- perovskite BaZrO3 with 1 Zn and 2 Nb both substituting for Zr per 8 formula units, lowest arrangement found, stress-free, space group P4/m, pseudocubic axes a ≤ b ≤ c: PBEsol on r²SCAN+rVV10 geometries (remark: not checked against measurements; its symmetry isn't settled) average a-axis dynamical effective charge of niobium 7.34 e, mean Born charge of niobium in the b direction 6.88 e, mean niobium Born dynamical charge along c 6.88 e, average a-axis dynamical effective charge of zirconium 6.25 e, mean Born charge of zirconium in the b direction 6.25 e, mean zirconium Born dynamical charge along c 6.25 e